First-principles data

| crystal | symmetry | case | method | remark | result |
|---|---|---|---|---|---|
| cubic SiC | F-43m | Ti replacing Si at the coherent twin interface with (111) twin plane, rotation twin, q = 0 | HSE06 on r²SCAN geometries | not checked against measurements | segregation energy (on the site nearest the fault plane, negative if bound) 0.005 eV; segregation energy (on the lowest site near the fault, negative if bound) -0.078 eV |
| hexagonal Ru | P6₃/mmc | Ga replacing Ru at the coherent twin interface with (10-12) twin plane | RPBE on r²SCAN geometries | not checked against measurements; the reference site may not be converged | segregation energy (on the tighter site in the fault plane, negative if bound) -0.496 eV |
| substitutional Ga at the Co site 0.1 Å below the Co/Si-terminated CoSi(100) surface | - | - | rev-vdW-DF2 | this method missed its lab check on pure metals | segregation energy (from the like site 4.3 Å deep, negative if this site is favored) -2.20 eV |
| cubic Ge | Fd-3m | Ti replacing Ge at the coherent twin interface with (111) twin plane, charge state 0 | r²SCAN (VASP) | not checked against measurements | segregation energy (on the site nearest the fault plane, negative if bound) -0.110 eV; change in the fault energy per 1% of sites (estimated for a dilute random solution) -3.7 mJ/m² |